Task: estimate the optB88-vdW on rev-vdW-DF2 geometries result for an ordered monolayer of the phosphonic acid C8H19O3P (R-PO(OH)2 → RPO3H* + ½ H2, R = octyl) on unmodified tantalum (110) (remark: this kind of calculation missed its lab check).
Answer: packing density with the lowest energy per molecule (out of 3.72, 4.35 and 5.21) 4.35 molecules/nm²

Task: estimate the ωB97M-V//r2SCAN+rVV10 result for the etch step (*Ge)2(*SiH)SiF + HF(g) → (*Ge)2SiF2 + *SiH2 (HF breaking the Si-Si dimer bond; Ge in place of two of the site's Si neighbours) on Si(100)-(2×1) passivated with one H per dimer atom (two per dimer) (1.18 nm² slab cell) (remark: r2SCAN+rVV10 missed its lab check on barriers).
Answer: activation barrier (from the adsorbed state) 1.62 eV, transition-state energy (relative to the separated reactants) 1.26 eV and reverse barrier 2.91 eV

Task: estimate the r2SCAN+rVV10 result for tetragonal (P42/nmc) ZrO<sub>2</sub>:Mn with Mn at a cation-site fraction of 3.12% and compensating V_O at an O-site fraction of 1.56% (fully relaxed, single Zr<sub>31</sub>MnO<sub>63</sub> SQS) (remark: not checked against measurements).
Answer: Hill bulk modulus 185 GPa and Hill shear modulus 71 GPa

Task: estimate the RPBE result for a Si dangling bond back-bonded to three Si atoms near the HfO<sub>2</sub>/Si(001) interface (0.7 Å into the Si from interface 2, the lower (001) face of Si against HfO2, total charge 0, reaction: Si• + H2O → Si-OH + H) (remark: one path at one site in one model; the released atom ends up bonded, not free; an end point may not be fully relaxed; the path dips below its end; not checked against measurements).
Answer: energy of the final state relative to the neutral dangling bond alone and H2O in the gas -0.33 eV

Task: estimate the r2SCAN-D4//ωB97X-D3(BJ) result for the gas-phase dissociation MoO2Cl2(SMe2) → MoOCl2(SMe2) + O (remark: not checked against measurements; a ground state's spin is unsure).
Answer: bond dissociation energy at 0 K 5.92 eV

Q: What does r2SCAN+rVV10 give for a Mg adatom on Ru(0001) (remark: the program warned about an electronic state)?
A: The energy in the hcp hollow less that in the fcc hollow is -0.018 eV.

Task: estimate the HSE06 hybrid DFT result for the Na<sub>Ga</sub> defect in wurtzite GaN (q = -1, S = 1/2, approximate Cs symmetry).
Answer: net spin on all the Ga atoms -0.02 electrons, net spin on all the N atoms 0.99 electrons and net spin on all the Na atoms 0.03 electrons

Task: estimate the r2SCAN ΔSCF on r2SCAN+rVV10 geometries result for a Hf atom (in C12H16HfN; bonded to N and 10 C, and to O of the surface) of the adsorbed product of the step O-Hf(MeCp)2(OMe)* + NH3 → O-Hf(MeCp)2(NH2)* + MeOH (earlier: Hf(MeCp)2Me(OMe) binds at O-H and loses Me as CH4) on low-cristobalite SiO<sub>2</sub> (101) facet terminated by single silanols at 4.9/nm² (surface coverage 0.61 nm⁻²) (remark: its lab check passed, but had no case like this; its calibration, in a metal, may not carry over; the product may have lower forms; less sure for a transition metal in a compound).
Answer: core-level Hf 4f7/2 binding energy (from the vacuum level of the adsorbate-free surface, calibrated to one measured line) 21.60 eV

Q: What does LAK on r2SCAN geometries give for a Zn atom (neighbours O at 1.91, 2.06, 2.06 and 2.22 Å; H at 1.61 Å; nearest metal In at 2.94 Å; 1.61 Å from the defect) at interstitial H (charge 0; as H on metal; nearest metals Zn at 1.6 Å, In at 2.0 Å, Zn at 2.5 Å, Zn at 2.7 Å and Ga at 3.0 Å) in InGaZnO<sub>4</sub> (amorphous) (remark: a learned potential made the glass; the structure isn't a minimum in HSE06; the isotropic part lacks core polarization; this form is never the stable one in HSE06)?
A: The isotropic ⁶⁷Zn hyperfine coupling is -2.1 MHz, the principal ⁶⁷Zn hyperfine value (smallest in size) is -7.5 MHz, the principal ⁶⁷Zn hyperfine value (middle in size) is -17.9 MHz and the principal ⁶⁷Zn hyperfine value (largest in size) is 19.3 MHz.

Task: estimate the r2SCAN ΔSCF on r2SCAN+rVV10 geometries result for a C atom (in C4F2; bonded to F and C, and to N of the surface) of reacted hexafluorobutadiene (split into C4F2 (on N and Ta) and 4 × F (on Ta)) on distorted, bare (100) slab of cubic TaN (surface coverage 0.65 nm⁻²) (remark: its lab check passed, but had no case like this; the thin slab distorts; the surface is metastable, as it has a lower form; the slab is probably too thin, so it may be 0.4 eV off; other products may be lower).
Answer: core-level C 1s binding energy (from the Fermi level, calibrated to one measured line) 286.68 eV

Task: estimate the B2GP-PLYP-D3(BJ)//ωB97X-D3(BJ) result for the gas-phase dissociation Zr(OiPr)4 → Zr(OiPr)3 + OiPr (remark: not checked against measurements).
Answer: bond dissociation energy at 0 K 5.05 eV

Q: What does ωB97M(2)//PBE0-D3(BJ) give for the gas-phase reaction Al(OEt)3 → Al(OH)(OEt)2 + C2H4 (remark: not checked against measurements)?
A: The activation enthalpy at 298 K (one step) is 265.8 kJ/mol.